First-principles data

Calculations on the etch step (*O)2SiF2 + Cl2(g) → (*O)SiClF2 + *OCl (Cl2 breaking the Si-O back bond; once the site has reacted with 1 HF) on α-quartz SiO2(10-10) with 7.6 vicinal silanols per nm² (1.31 nm² cell) with HSE06-D3(BJ)//r2SCAN+rVV10 with a ωB97M-V cluster correction (remark: r2SCAN+rVV10 missed its lab check on barriers; a lower path may exist) yield a forward barrier from the adsorbed state of 3.74 eV, a TS energy relative to isolated reactants of 3.42 eV, a back-reaction barrier of 1.28 eV and an effective activation energy Ea,eff (greatest rise from any state to any later state) of 3.74 eV.
Calculations on the reaction H2(g) + F* → H* + HF(g) (exchange with a surface group; the two bonds swap partners) at a surface Ge atom on fluorine-covered germanium (001) 2×1 surface (2.56 nm² cell) with RPBE//r2SCAN+rVV10 (remark: not checked against measurements) yield an Ea (relative to the adsorbed state) of 1.51 eV, an ETS relative to separated reactants of 1.62 eV, a reverse activation energy from the adsorbed products of 1.67 eV and a ΔE‡_overall, largest rise from any state to a subsequent one, desorption step included of 1.62 eV.